According to r²SCAN+D4, AlGeTe (R3̄m) has a volume per atom of 28.3 Å³ per atom. According to r²SCAN+D4, TaMoSbTe₃ (Pmn2₁) has a formation energy of -0.18 eV atom⁻¹. At the DFT (r2SCAN) level, NdRuSiF (P4/nmm) shows a ρ_calc of 7.10 g cm⁻³, an E_compound − E_competing phases of 71 meV/atom and a D(E_F) of 0.35 per eV per atom. At the DFT (r2SCAN) level, Pd₄Ag₃Hg (C2/m) shows a modulus of elasticity in shear of 38 GPa and a modulus of elasticity of 105 GPa. At the r²SCAN+rVV10 level, AlAs (P63) shows a magnetic moment of 0.00 Bohr magnetons per atom. According to DFT (r2SCAN), LiCu₃ (Pmmn) has a volume per atom of 11.6 Å³ per atom. At the r²SCAN+U level, the neutral point defect v(Si) in CaVSi₂O₆ (C2/c) (in the silicon-rich limit) shows a defect formation energy of 4.32 eV. At the DFT (r2SCAN) level, YSc₄O₆ (Cmcm) shows a ρ_calc of 4.79 g cm⁻³, an E_compound − E_competing phases of 67 meV/atom, a cohesive energy (E_coh) of 6.83 eV atom⁻¹ and a D(E_F) of 0.30 per eV per atom.